Simulation summary

Within r2SCAN, ScRu2 [P63/mmc] is found to have a nearest neighbours (Ru–Ru) of 2.47 Å and a nearest neighbours (Sc–Ru) of 2.99 Å.
Within r²SCAN+rVV10, CuIn6Sb2 [P-62m, #189] is found to have a nearest neighbours (Cu–In) of 2.83 Å and a nearest neighbours (In–Sb) of 3.05 Å.